r2SCAN ΔSCF on r2SCAN+rVV10 geometries predicts that a C atom (in C6H18N3Ti; bonded to 3 H and N; C-N 1.48 Å) of the adsorbed product of the step Ti(NMe2)4 → Ti(NMe2)3* + NMe2* on clean (100) surface of silicon with p(2×2) ordering of buckled dimers (adsorbate coverage of 0.85 per nm²) (remark: its lab check passed, but had no case like this; the product may have lower forms) has an EB(C 1s) (adsorbate-free surface E_vac = 0, calibrated to one experimental line) of 291.28 eV.